DFT results

Q: What does a photodiode's simulation (drift-diffusion, with HSE06's gap and AMSET on r2SCAN's bands) give for Na2PdC2 [P-3m1]?
A: The photodiode bandwidth is 4.47 GHz, the bandwidth-efficiency product is 4.47 GHz, the saturation current density is 180.71 A/cm² and the quantum efficiency at 193 nm is 100 %.

Task: estimate the r2SCAN+U result for FeTe6O13 [R-3].
Answer: bulk modulus 46 GPa

Task: estimate the r2SCAN result for Sc3Rh4Cu [P4/mmm].
Answer: volume 15.4 Å³ per atom

Task: estimate the r2SCAN+DMFT at 600 K with no U on the anions and a fixed double counting result for CoV2Se4 [C2/m] (remark: as a metal, which may be false).
Answer: daylight transmittance of a metal's 10 nm film by DMFT 38 %, paramagnet's gap in DMFT's optics 0.0 eV, weight of the conductivity under 0.5 eV by DMFT, as a share of the bands' 68 %, absorption coefficient at 5000 nm by DMFT 17.3 per μm, reflectance at 5000 nm by DMFT 75 % and solar absorptance of a flat surface by DMFT 57.1 %